Simulation summary

Q: What does PBEsol give for the (010) surface plane of ZnGeN2 (zinc germanium nitride) (space group P21/c) (slab thickness = 15.9 Å)?
A: The surface energy is 1.4 J/m^2.

Q: What does PBE give for the (111) surface plane of CaCl2 (calcium chloride) (space group Fm-3m) (slab thickness = 15.3 Å) (remark: doubtful: it includes the strain energy of another functional's geometry)?
A: The surface energy is 0.1 J/m^2.

When Fe (Im-3m) is measured, the mean surface energy is 1.95 J/m².
Q: What does EAM (force field) give for the alpha-iron (001) surface (slab thickness = 7.0 Å)?
A: The surface energy is 1.8 J/m^2.

Measurements on GaAs (F-43m) find a surface energy of 0.76 J/m² ((110) face, fracture surface energy).
Task: estimate the PBE result for the wurtzite gallium arsenide (10-10) surface (space group P63mc) (slab thickness = 3.5 Å) (remark: doubtful: it includes the strain energy of another functional's geometry).
Answer: surface energy 0.4 J/m^2

Task: estimate the LDA result for the Ga2AsBi (11-20) surface (space group R3m) (slab thickness = 10.5 Å).
Answer: surface energy 0.5 J/m^2

Task: estimate the PBEsol result for the MnNbP2 (10-10) surface (space group P-3m1) (slab thickness = 11.3 Å).
Answer: surface energy 1.8 J/m^2

Task: estimate the SevenNet-l3i5 (machine-learned potential) result for the (11-20) surface of Cd5S3Se2 (space group R3m) (8.4 Å film).
Answer: surface energy 0.3 J/m^2

Q: What does PBEsol give for the AgCd (110) surface (space group Pm-3m) (slab thickness = 7.0 Å)?
A: The surface energy is 0.9 J/m^2.

Task: estimate the PET-MAD-S 1.6 (machine-learned potential) result for the HfTi3 (100) surface (space group Imm2) (slab thickness = 4.5 Å).
Answer: surface energy 2.0 J/m^2

Task: estimate the PBE result for the Pt3Au2Cu (100) surface (space group C2/m) (slab thickness = 17.3 Å).
Answer: surface energy 1.5 J/m^2

Q: What does PET-MAD-S 1.6 (machine-learned potential) give for the SrCdSi3 (100) surface (space group I4mm) (slab thickness = 4.6 Å)?
A: The surface energy is 0.5 J/m^2.

Task: estimate the SCAN result for the Ga3AsSb2 (100) surface (space group I-4m2) (slab thickness = 6.3 Å) (remark: doubtful: it includes the strain energy of another functional's geometry).
Answer: surface energy 0.6 J/m^2

Task: estimate the PBE result for the Cd5S3SeTe (11-20) surface (space group R3m) (slab thickness = 8.5 Å) (remark: doubtful: it includes the strain energy of another functional's geometry).
Answer: surface energy 0.2 J/m^2

Q: What does PET-MAD-S 1.6 (machine-learned potential) give for the MgCdZn2S4 (11-20) surface (space group P3m1) (slab thickness = 7.8 Å)?
A: The surface energy is 0.5 J/m^2.

Q: What does RPBE give for the (110) surface plane of Li4NH (lithium nitride hydride) (space group I41/a) (slab thickness = 6.8 Å)?
A: The surface energy is 0.8 J/m^2.

Task: estimate the PBE result for the (010) surface of HfTiN2 (space group Pmmn) (6.6 Å film).
Answer: surface energy 1.4 J/m^2

Q: What does r²SCAN give for the (10-10) surface of ZrOs2 (space group P63/mmc) (4.5 Å film)?
A: The surface energy is 2.8 J/m^2.

Task: estimate the LDA result for the TiMo2 (001) surface (space group Fmmm) (slab thickness = 19.7 Å) (remark: doubtful: it includes the strain energy of another functional's geometry).
Answer: surface energy 3.1 J/m^2

Q: What does LDA give for the (11-20) surface plane of TiAl (titanium aluminide) (space group P-6m2) (slab thickness = 7.2 Å) (remark: doubtful: it includes the strain energy of another functional's geometry)?
A: The surface energy is 1.7 J/m^2.

Task: estimate the PET-OMat-S (machine-learned potential) result for the CuSn4 (110) surface (space group Ccce) (slab thickness = 5.7 Å).
Answer: surface energy 0.3 J/m^2

Q: What does PBE give for the MgZn2O3 (11-20) surface (space group P3m1) (slab thickness = 6.5 Å)?
A: The surface energy is 1.0 J/m^2.

Q: What does r²SCAN give for the Li9Bi2Sb (001) surface (space group Immm) (slab thickness = 7.0 Å)?
A: The surface energy is 0.6 J/m^2.

Task: estimate the PBE result for the Nb4V2C3 (110) surface (space group C2/m) (slab thickness = 9.0 Å).
Answer: surface energy 3.0 J/m^2

Task: estimate the PBE result for the (100) surface of RuPdGe2 (space group P21) (4.8 Å film) (remark: doubtful: it includes the strain energy of another functional's geometry).
Answer: surface energy 0.8 J/m^2

Task: estimate the PBEsol result for the MnCoP (010) surface (space group Pnma) (slab thickness = 3.4 Å).
Answer: surface energy 2.5 J/m^2

Task: estimate the r²SCAN+D3(BJ) result for the (110) surface plane of SnWO4 (tin tungstate) (space group I41md) (slab thickness = 9.5 Å) (remark: doubtful: it includes the strain energy of another functional's geometry).
Answer: surface energy -0.2 J/m^2

Task: estimate the PBE result for the (11-20) surface of GdEuO2 (space group R3m) (5.7 Å film).
Answer: surface energy 0.5 J/m^2

Task: estimate the PBEsol result for the GeSiO4 (100) surface (space group Pmn21) (slab thickness = 4.2 Å).
Answer: surface energy 2.4 J/m^2

Task: estimate the PBE result for the ZrTiSi2 (010) surface (space group Pmc21) (slab thickness = 5.2 Å).
Answer: surface energy 2.3 J/m^2

Task: estimate the PBE result for the RuNi (11-20) surface (space group R-3m) (slab thickness = 9.2 Å).
Answer: surface energy 2.5 J/m^2

Q: What does PBE give for the rock-salt tin antimonide (110) surface (slab thickness = 4.3 Å) (remark: doubtful: it includes the strain energy of another functional's geometry)?
A: The surface energy is 0.2 J/m^2.

Q: What does PBE give for the B4N2PAs (11-20) surface (space group P3m1) (slab thickness = 4.4 Å)?
A: The surface energy is 0.0 J/m^2.